Calculated properties

Compound; Symmetry; System; Functional; Remark; Result
o-HfO₂; #29; Wᵢ, under the most favourable growth conditions for the dopant, Δμ_W = 0 eV relative to the elemental phase; r²SCAN with HSE06 band edges; "a lower state may be missing; not checked against measurements"; "formation energy with Fermi level at valence band top (charge +3) -2.40 eV; formation energy with Fermi level at valence band top (charge +2) 0.41 eV; formation energy with Fermi level at valence band top (charge +1) 4.07 eV; formation energy with Fermi level at valence band top (charge 0) 8.35 eV; formation energy with Fermi level in mid gap 6.49 eV"
gas-phase dissociative electron attachment e⁻ + ZnCl(NEtMe) → ZnCl + NEtMe⁻; -; -; B2GP-PLYP-D3(BJ)//ωB97X-D3(BJ); not checked against measurements; thermochemical threshold energy at 0 K 2.34 eV
tetragonal (P42/nmc) ZrO2 with Gd on 6.25% of the cation sites, Ge on 3.12% of the cation sites and compensating vacancies on 1.56% of the O sites; -; stress-free, one quasi-random Zr29Gd2GeO63 cell; HSE06 on r²SCAN+rVV10 geometries; "not checked against measurements; 4f levels left out"; calculated band gap (counting any defect levels) 5.7 eV
reaction Al(C2H5)(Cp)* → Al(Cp)* + C2H5* on Al/Ir-terminated IrAl(110); -; -; harmonic transition-state theory on rev-vdW-DF2; "this method missed its lab check on barriers; no saddle, as the path falls straight to the products"; "log10 of the forward rate constant in s⁻¹ (200 °C) -0.3; log10 of the forward rate constant in s⁻¹ (300 °C) 2.2; log10 of the forward rate constant in s⁻¹ (400 °C) 4.0; log10 of the backward rate constant in s⁻¹ (300 °C, per site at unit coverages) 4.4"
amorphous InGaZnO₄ (a-InGaZnO₄); -; O atom (of those within 4 Å) whose 1s level changes most at an O vacancy (charge 0); r²SCAN with a full core hole; "such values missed their lab check; a learned potential made the glass; some sites may ionize in a larger cell; some sites include a lasting rearrangement of the glass"; "centroid of the O K-edge absorption (over 528 to 548 eV, with 1 eV broadening, calibrated to ZnO's measured peak, mean over the 4 sites where it's bonded to 1 In and 2 Ga) 538.65 eV; centroid of the O K-edge absorption (over 528 to 548 eV, with 1 eV broadening, calibrated to ZnO's measured peak, mean over the 7 sites where it's bonded to 1 In, 1 Ga and 1 Zn) 538.44 eV; centroid of the O K-edge absorption (over 528 to 548 eV, with 1 eV broadening, calibrated to ZnO's measured peak, mean over the 5 sites where it's bonded to 1 In, 1 Ga and 2 Zn) 538.49 eV; centroid of the O K-edge absorption (over 528 to 548 eV, with 1 eV broadening, calibrated to ZnO's measured peak, mean over the 4 sites where it's bonded to 1 In and 3 Zn) 538.28 eV; shift of the onset of the O K-edge absorption (relative to the same atom without the defect, mean over 64 sites) -0.23 eV; shift of the onset of the O K-edge absorption (relative to the same atom without the defect, lowest of 64 sites) -1.11 eV"
SiI₃ adsorbate on Mo(321); -; -; rev-vdW-DF2; some starts fell apart, so it may be short-lived; "net Bader charge on the adsorbate -0.75 e; work function change on adsorption (one adsorbate per 1.11 nm²) -0.37 eV; highest harmonic wavenumber of the adsorbate 196 cm-1"
deprotonation of [Ru(HO₂)(H₂O)₅]²⁺ in water to give [Ru(HO₂)(OH)(H₂O)₄]⁺ and H⁺; -; ligand, in any protonation state: peroxide; ωB97M-V/C-PCM//B3LYP-D4 with no outer waters and a literature proton hydration energy; the same calculation in ωB97M-V/SMD missed its lab check; pKa at 25 °C -3.9
zinc blende GaN with La on 25% of the cation sites; -; stress-free, one quasi-random Ga36La12N48 cell; r²SCAN+rVV10; not checked against measurements; lattice constant a 4.744 Å
isolated system of one neutral silicon atom and one neutral antimony atom; -; lowest electronic state found, classical scattering, repulsive part of the potential, vs. center-of-mass energy; scalar-relativistic MP2; not checked against measurements; "momentum-transfer cross section (at 100 eV) 4.00 Å²; momentum-transfer cross section (at 300 eV) 2.40 Å²; momentum-transfer cross section (at 1000 eV) 1.25 Å²"
gas-phase reaction HfI4 + cyclo[CH2SiH2CH2SiH2] → Hf(CH2SiH2CH2SiH2I)I3; -; "second reactant: a molecular model of a carbosilane ring of two Si; surface modeled: a low-k organosilicate"; PW6B95-D3(BJ)//ωB97X-D3(BJ); "not checked against measurements; another of the model's groups binds in the highest saddle, which may lie too low"; activation enthalpy at 298 K (from separated reactants, singlet path) 70.4 kJ/mol
gaseous InCl2(OPh); -; name: dichloro(phenoxo)indium; ωB97M-V without VV10//ωB97X-D3(BJ); not checked against measurements; mean static electronic polarizability 20.3 Å³
α-quartz SiO₂; #154; As_Si, charge 0, spin 1/2, about C2 symmetry, nucleus: O with 1 Si at 1.62 Å and 1 As at 1.82 Å, 1.82 Å from the atom with the most spin, mean of 2 alike; hybrid DFT (HSE06); this charge is never the stable one; net p spin on the atom (in its PAW sphere) 0.193 electrons
a-Al₂O₃ (7.2 OH/nm²); -; "reaction [C2H3O2]* + MoCp2H2 → H* + [C2H3O2]MoH(C5H5)2* (MoCp2H2 = bis(cyclopentadienyl)dihydridomolybdenum) at a full inhibitor layer of acetic acid (bound by AcOH + OH* → C2H3O2* + H2O; 5.4 per nm²), less one molecule per cell,, 1.11 nm² periodic slab model"; r²SCAN+rVV10; "not checked against measurements; from a constrained structure, not a true saddle; one patch of a glass that a learned potential made; the reference layer relaxed to a lower form; the slab has a lower form"; "transition-state energy (relative to the separated reactants) 1.37 eV; activation barrier (from the adsorbed state) 2.16 eV"
bare rutile TiO2(110); -; etch step COF2(g) → COF (on 1 O) + F (on 1 Ti) (COF2 breaking its C-F bond), 1.15 nm² cell; r²SCAN+rVV10; sensitive to the slab's thickness; "Bader charge of the reacting Ti atom at the transition state 2.38 e; Bader charge of the reacting O atom at the transition state -1.07 e; Bader charge of the reacting C atom at the transition state 2.32 e; Bader charge of the reacting F atom at the transition state -0.63 e"
amorphous In-Zn oxide (In:Zn = 1:2); -; "Zn atom (neighbours O at 1.91, 1.95, 1.99 and 2.02 Å; nearest metal Zn at 2.91 Å; 2.35 Å from the defect) at interstitial H (charge 0; as H on metal; nearest metals Zn at 1.7 Å, In at 2.2 Å, Zn at 2.3 Å, Zn at 2.7 Å and In at 3.2 Å)"; DFT (r2SCAN); "a learned potential made the glass; the structure isn't a minimum in HSE06; the isotropic part lacks core polarization; this form is never the stable one in HSE06"; "isotropic ⁶⁷Zn hyperfine coupling -8.9 MHz; principal ⁶⁷Zn hyperfine value (smallest in size) -6.4 MHz; principal ⁶⁷Zn hyperfine value (middle in size) -8.6 MHz; principal ⁶⁷Zn hyperfine value (largest in size) -11.6 MHz"
bare β-Ga2O3(010); -; reaction SiMe3(NMe2) → SiMe3* + NMe2* (dissociative adsorption), 1.37 nm² cell; r²SCAN+rVV10; -; "Bader charge of the reacting Ga atom at the transition state 1.88 e; Bader charge of the reacting O atom at the transition state -1.48 e; Bader charge of the reacting Si atom at the transition state 2.95 e; Bader charge of the reacting N atom at the transition state -1.26 e"
amorphous In-Zn-O with In:Zn = 2:1; -; "In atom (bonded to 5 O; to 6 O without the defect; 3.96 Å from the defect) at interstitial H (charge -1; as a hydroxyl; nearest metals Zn at 2.5 Å, Zn at 2.6 Å, In at 2.6 Å, In at 2.6 Å and In at 2.8 Å)"; DFT (r2SCAN); "such values missed their lab check, which had only other elements; a learned potential made the glass; it may ionize in a larger cell; metals trap two of the electrons, and in HSE06 such forms are almost never as stable as charge +1; includes a lasting rearrangement of the glass"; "quadrupole coupling C_Q of ¹¹⁵In 63 MHz; field-gradient asymmetry η 0.52"
Er-doped polar orthorhombic HfO₂ (Pca2₁) with Er on 6.25% of cation sites and charge-compensating vacancies on 1.56% of O sites; -; (001)-oriented film, ε = 0% (biaxial), one Hf₃₀Er₂O₆₃ special quasirandom structure, monodomain, x1 along the long cell axis, x3 along P referenced to fluorite; DFT (r2SCAN); not checked against measurements; "elastic constant C44 90 GPa; elastic constant C55 82 GPa; elastic constant C66 121 GPa"
porous organosilicate glass (SiCOH) with two methyl groups to three Si (modelled as Si27C18O45H54); -; one Xe atom, at one cell's lowest site, centred 2.95 Å from the nearest atom of the undisturbed glass, closest contact Xe to H 3.23 Å; r²SCAN on r²SCAN+rVV10 geometries; "not checked against measurements; the glass is a bond-switching model"; solution energy (from the free gas, negative if bound) -0.06 eV
gaseous Al(SiMe3)Cl2; -; name: dichloro(trimethylsilyl)aluminium; ωB97M-V//ωB97X-D3(BJ); -; "Si 3p share of the orbital emptied by vertical ionization 32 %; Cl 3p share of the orbital emptied by vertical ionization 22 %; C 2p share of the orbital emptied by vertical ionization 12 %; Al 3s share of the orbital emptied by vertical ionization 12 %; Al 3p share of the orbital emptied by vertical ionization 8 %; H 1s share of the orbital emptied by vertical ionization 7 %"
Si; #227; glide on (111) with slip vector 1/6[112̄], glide-set plane, p-type with a carrier density of 2×10²⁰ cm^-3; DFT (r2SCAN); not checked against measurements; "unstable stacking fault energy (relaxed only along the normal) 1853 mJ/m²; fraction of the slip at the energy's maximum (relaxed only along the normal) 0.5; greatest restoring stress (relaxed only along the normal) 27.32 GPa; fault energy after the whole slip (relaxed only along the normal) 50.5 mJ/m²"
amorphous In-Ga oxide (In:Ga = 1:1); -; "Ga atom (bonded to 5 O; 3.74 Å from the defect) at an O vacancy holding one H (charge -1; as H on metal; the missing O was bonded to 3 In and 1 Ga; nearest metals Ga at 1.7 Å, In at 1.8 Å, In at 2.5 Å, Ga at 3.6 Å and Ga at 3.7 Å)"; DFT (r2SCAN); "not checked against measurements; a learned potential made the glass; metals trap two of the electrons, and in HSE06 such forms are almost never as stable as charge +1; without the cell's charged background, about 0.2 eV higher per unit of positive charge; with the core hole its sign may differ"; "initial-state Ga 1s binding-energy shift (relative to its element's mean in the defect-free film) -0.13 eV; initial-state Ga 1s binding-energy shift (relative to the same atom without the defect) 0.14 eV"
wurtzite GaN; #186; Oᵢ, lowest-energy configuration for each charge state; DD-r²SCAN; not checked against measurements; "relaxation volume (charge -2, Fermi level at the valence band top) 10.6 Å³; relaxation volume (charge -2, Fermi level at the conduction band bottom) -1.5 Å³; slope of the formation energy with tensile biaxial strain in the (001) plane (charge -2, Fermi level at the valence band top) -136 meV/%; slope of the formation energy with tensile strain under uniaxial stress along [100] (charge -2, Fermi level at the valence band top) -46 meV/%"
otherwise hydrogen-terminated GaN(0001) surface with one substitutional scandium atom on the nearest same-sublattice top-layer site not bonded to the reaction site; -; "reaction NH3(g) + CH3* → NH2* + CH4(g) (exchange with a surface group; the molecule's H atom bonds to the surface group's C atom, and the rest of the molecule stays on the surface) at a surface Ga atom, fractional H surface coverage 0.75, Ga-H at a neighbouring site, slab supercell with 1.05 nm² surface area per side"; HSE06-D3(BJ)//r²SCAN+rVV10; "not checked against measurements; the barrier may be largely the molecule's release from another site; the surface rearranged as it relaxed"; "activation barrier (from the adsorbed state) 1.69 eV; transition-state energy (relative to the separated reactants) 0.51 eV; reverse barrier (from the adsorbed products) 0.24 eV"
the reaction Al(CH3CH(CH2)CH3)(Me-amd)* → Al(CH3CH(CH2)CH3)* + Me-amd* on Al/Sc-terminated Al3Sc(111); -; Me-amd: N,N'-dimethylacetamidinate; RPBE//rev-vdW-DF2; DFT didn't follow the whole path; activation barrier from the adsorbed reactant 0.61 eV
isolated system of one neutral niobium atom and one neutral tin atom; -; most stable electronic state found within the spin-unrestricted approach; scalar-relativistic r²SCAN; spin-contaminated, so the true ground state's may differ; "net number of unpaired spins (2.2 Å apart) 3; net number of unpaired spins (2.4 Å apart) 3"
isolated system of one neutral calcium atom and one neutral gallium atom; -; lowest electronic state found, classical scattering, repulsive part of the potential, vs. center-of-mass energy; scalar-relativistic ωB97M-V; not checked against measurements; "momentum-transfer cross section (at 100 eV) 3.71 Å²; momentum-transfer cross section (at 300 eV) 2.12 Å²; momentum-transfer cross section (at 1000 eV) 1.06 Å²; momentum-transfer cross section (at 3000 eV) 0.532 Å²"
V_O–N complex near the a-Al₂O₃/a-InGaZn₄O₇ interface; -; 0.1 Å into the a-Al₂O₃ from interface 1; DFT (r2SCAN); "one site in one model; one charge is only metastable; the glass itself may hold the carrier; a lower electronic state wasn't relaxed; includes a wider rearrangement of the stack; the same calculation in HSE06 missed its lab check"; transition level above valence band of amorphous InGaZn4O7 (+3/+2) -0.23 eV
beryllium-doped GaAs (F-43m) with a dopant concentration of 3.4×10²⁰ atoms/cm³ (1.56% of the gallium replaced); -; neutral dopants on a regular lattice, r2SCAN cell of the dopant-free crystal, SOC off; LAK on r²SCAN geometries; not checked against measurements; "shift of the valence band edge on doping (aligned at the host's cores) 0.031 eV; spectral weight kept by the valence band edge 99 %; share of the valence band edge on Be 0.4 %; shift of the conduction band edge on doping (aligned at the host's cores) 0.033 eV; spectral weight kept by the conduction band edge 99 %; share of the conduction band edge on Be 0.2 %"
beta-Si₃N₄; #176; C_Si–C_Si, charge +1, spin 1/2, about Cs symmetry, nucleus: Si with 4 N at 1.72 to 1.76 Å, 3.11 Å from the atom with the most spin, mean of 2 alike; hybrid DFT (HSE06); the isotropic part lacks core polarization; "isotropic ²⁹Si hyperfine coupling a 2.93 MHz; axial ²⁹Si hyperfine coupling b (A∥ = a + 2b) -0.59 MHz"
amorphous In-Ga-Zn oxide (In:Ga:Zn = 5:1:3); -; "O atom (neighbours Zn at 1.86 Å (which has 3 O), Zn at 2.03 Å (5 O), In at 2.18 Å (6 O), In at 2.22 Å (6 O); 3.01 Å from the defect) at an O vacancy holding one H (charge +1; as H on metal; the missing O was bonded to 1 Ga and 2 Zn; nearest metals Ga at 1.9 Å, Zn at 2.0 Å, Zn at 2.3 Å, In at 3.0 Å and Ga at 3.4 Å)"; LAK on r²SCAN geometries; "such values missed their lab check; a learned potential made the glass; the sign means little, as η is near 1"; "quadrupole coupling C_Q of ¹⁷O -2.75 MHz; field-gradient asymmetry η 0.94"
scission of surface-bound SiH₂CH₃ into surface-bound CH₃ and SiH₂ on the Co/Si termination of CoSi₂(110); -; -; optB88-vdW//rev-vdW-DF2; not checked against measurements; reaction energy (each species adsorbed separately) 0.39 eV